DFT results

According to HSE06, the RuEu2H6(1 1 0) surface [Fm-3m] (7.8-Å-thick slab) has a largest single-site spin moment (m_max) of 6.862 Bohr magnetons.